Computed values

CsNa<sub>2</sub>Sb (Fm-3m, no. 225); PBEsol+D3; elastic constant C44: 8.34 GPa; Poisson's ratio (Hill average): 0.266; longitudinal speed of sound in a polycrystal: 2.914 km/s; transverse speed of sound in a polycrystal: 1.646 km/s; elastic Debye temperature: 173.4 K
CdIrF<sub>6</sub> (R-3, no. 148), at the lattice parameters of HgIrF<sub>6</sub>; DFT (r2SCAN); elastic constant C44: 25.69 GPa; largest spin moment on one atom: 0.604 μB; Poisson's ratio (Hill average): 0.273; longitudinal speed of sound in a polycrystal: 2.601 km/s; transverse speed of sound in a polycrystal: 1.454 km/s; elastic Debye temperature: 198.6 K
Mn<sub>3</sub>Ni (I4/mmm, no. 139); MEAM (force field); elastic constant C44: 62.18 GPa; Poisson's ratio (Hill average): 0.353; longitudinal speed of sound in a polycrystal: 5.228 km/s; transverse speed of sound in a polycrystal: 2.494 km/s; elastic Debye temperature: 363.6 K
CsBiTe<sub>2</sub> (R3m, no. 160); PET-MAD-S 1.6 (machine-learned potential); elastic constant C44: 16.40 GPa; Poisson's ratio (Hill average): 0.283; longitudinal speed of sound in a polycrystal: 2.652 km/s; transverse speed of sound in a polycrystal: 1.459 km/s; elastic Debye temperature: 140.0 K